Simulation summary

crystal & space group & system & functional & result & measured \\
\hline
RbEuBr$_3$ & Pnma & - & r2SCAN+rVV10 & theoretical density 4.31 g cm⁻³; energy above the convex hull of competing phases 30 meV/atom; E$_{coh}$ 3.72 eV/atom & - \\
Mg$_3$Co$_5$B$_2$ & Pbam & - & DFT (r2SCAN) & theoretical density 5.60 g cm⁻³; energy above the convex hull of competing phases 82 meV/atom; E$_{coh}$ 4.16 eV/atom; density of states at the Fermi level 0.38 per eV per atom & - \\
monoclinic RuFeTe4 & P2/m, no. 10 & - & DFT (r2SCAN) & theoretical density 8.32 g cm⁻³; energy above the convex hull of competing phases 20 meV/atom; E$_{coh}$ 3.56 eV/atom & - \\
Ca$_4$MgSb$_4$ & Cmce & - & r2SCAN+rVV10 & theoretical density 4.29 g cm⁻³; energy above the convex hull of competing phases 57 meV/atom; E$_{coh}$ 3.45 eV/atom & - \\
WICl & P1 & no spin & r2SCAN+rVV10 & theoretical density 6.97 g cm⁻³; E$_{coh}$ 4.28 eV/atom & - \\
Mn$_6$ZnGaC$_2$ & Fm-3m & - & DFT (PBE) & theoretical density 7.19 g cm⁻³; energy above the convex hull of competing phases 22 meV/atom; E$_{coh}$ 4.36 eV/atom; density of states at the Fermi level 0.35 per eV per atom & - \\
TeS7Cl2 & Cm & - & r2SCAN+D4 & theoretical density 2.31 g cm⁻³; energy above the convex hull of competing phases 34 meV/atom & - \\
CsMnTaS$_4$ & I-4 & - & DFT (r2SCAN) & theoretical density 3.79 g cm⁻³; E$_{coh}$ 4.64 eV/atom & - \\
Na$_2$PO$_3$ & P-31m & - & r2SCAN+rVV10 & theoretical density 2.95 g cm⁻³; energy above the convex hull of competing phases 1 meV/atom; E$_{coh}$ 4.74 eV/atom & - \\
cesium manganese trichloride (CsMnCl$_3$) & R-3m & - & r2SCAN+U+rVV10 & theoretical density 3.55 g cm⁻³; energy above the convex hull of competing phases -22 meV/atom & density = 3.48 g/cm³ (CsMnCl3 I (rhombohedral, 9-layer), immersion) \\
La$_2$O(CN$_2$)$_2$ & C2/m & - & DFT (r2SCAN) & theoretical density 4.35 g cm⁻³; E$_{coh}$ 6.41 eV/atom & - \\
Mn$_3$Ni$_5$Be$_8$ & I4/mmm & - & r2SCAN+rVV10 & theoretical density 6.00 g cm⁻³; energy above the convex hull of competing phases 41 meV/atom; E$_{coh}$ 4.44 eV/atom; density of states at the Fermi level 0.28 per eV per atom & - \\
V$_2$Sb & Pmmn & - & DFT (r2SCAN) & theoretical density 7.03 g cm⁻³; E$_{coh}$ 4.19 eV/atom; density of states at the Fermi level 0.283 per eV per atom & - \\
Pb$_3$Te$_2$Se & Imm2 & - & DFT (r2SCAN) & theoretical density 7.90 g cm⁻³; energy above the convex hull of competing phases 18 meV/atom; E$_{coh}$ 3.13 eV/atom & - \\
ZnW2O6 & P42/mnm & - & DFT (r2SCAN) & theoretical density 8.93 g cm⁻³; energy above the convex hull of competing phases 34 meV/atom; E$_{coh}$ 5.92 eV/atom & - \\
CaY$_2$Pt & Pnma & - & DFT (PBE) & theoretical density 6.00 g cm⁻³; energy above the convex hull of competing phases 64 meV/atom; E$_{coh}$ 4.59 eV/atom; density of states at the Fermi level 1.02 per eV per atom & - \\
Fe$_9$S$_8$ & Fm-3m & - & DFT (r2SCAN) & theoretical density 4.37 g cm⁻³; energy above the convex hull of competing phases 35 meV/atom; E$_{coh}$ 4.34 eV/atom; density of states at the Fermi level 0.25 per eV per atom & - \\
Hf4C3Br2 & P-3m1 & - & r2SCAN+rVV10 & theoretical density 10.36 g cm⁻³; energy above the convex hull of competing phases 12 meV/atom; E$_{coh}$ 7.13 eV/atom; density of states at the Fermi level 0.15 per eV per atom & - \\
Ba$_2$InI$_3$F$_2$ & I4/mmm & - & DFT (r2SCAN) & theoretical density 4.85 g cm⁻³; energy above the convex hull of competing phases 45 meV/atom; E$_{coh}$ 3.99 eV/atom & - \\
Cs2AuICl6 & P21/c & - & r2SCAN+rVV10 & theoretical density 3.94 g cm⁻³; E$_{coh}$ 2.74 eV/atom & - \\
elpasolite Cs$_2$KVF$_6$ & - & - & DFT (PBE) & theoretical density 4.01 g cm⁻³; energy above the convex hull of competing phases -31 meV/atom; E$_{coh}$ 4.36 eV/atom & density = 4.2 g/cm³ (elpasolite, powder) \\
Hf2N & P-3m1 & - & DFT (r2SCAN) & theoretical density 13.25 g cm⁻³; E$_{coh}$ 7.20 eV/atom; density of states at the Fermi level 0.71 per eV per atom & - \\
ThCuAsO & P4/nmm & - & DFT (r2SCAN) & theoretical density 9.66 g cm⁻³; energy above the convex hull of competing phases -61 meV/atom; E$_{coh}$ 6.00 eV/atom; density of states at the Fermi level 0.03 per eV per atom & - \\
Np2Zr3Si4 & P21/c & - & DFT (r2SCAN) & theoretical density 7.77 g cm⁻³; energy above the convex hull of competing phases -33 meV/atom; E$_{coh}$ 5.76 eV/atom; density of states at the Fermi level 0.68 per eV per atom & - \\
YbLuGa$_4$ & Pmmn & - & DFT (r2SCAN) & theoretical density 8.90 g cm⁻³; energy above the convex hull of competing phases 23 meV/atom; E$_{coh}$ 3.58 eV/atom; density of states at the Fermi level 0.49 per eV per atom & - \\
AgCdPS4 & I-4 & - & DFT (r2SCAN) & theoretical density 4.08 g cm⁻³; E$_{coh}$ 3.16 eV/atom & - \\
LiAgPdI$_6$ & P312 & - & r2SCAN+rVV10 & theoretical density 5.49 g cm⁻³; energy above the convex hull of competing phases 28 meV/atom; E$_{coh}$ 2.42 eV/atom & - \\
hafnium chloronitride (HfNCl) & R-3m & - & r2SCAN+D4 & theoretical density 7.35 g cm⁻³; energy above the convex hull of competing phases -158 meV/atom & - \\
Cs$_2$LiFeO$_4$ & I-4 & - & r2SCAN+rVV10 & theoretical density 4.67 g cm⁻³; energy above the convex hull of competing phases 66 meV/atom; E$_{coh}$ 4.12 eV/atom & - \\
iron(III) oxyfluoride (FeOF) & Pmn2$_1$ & - & DFT (r2SCAN) & theoretical density 4.61 g cm⁻³; energy above the convex hull of competing phases -4 meV/atom; E$_{coh}$ 4.90 eV/atom & FeOF (rutile, P42/mnm): density = 4.56 g/cm³ (X-ray density, X-ray cell) \\
NaLiBe$_3$O$_4$ & P-6m2 & - & r2SCAN+rVV10 & theoretical density 1.82 g cm⁻³; E$_{coh}$ 5.25 eV/atom & - \\
Rb$_2$NbF$_6$ & P-3m1 & - & DFT (r2SCAN) & theoretical density 4.15 g cm⁻³; energy above the convex hull of competing phases -4 meV/atom; E$_{coh}$ 4.73 eV/atom & - \\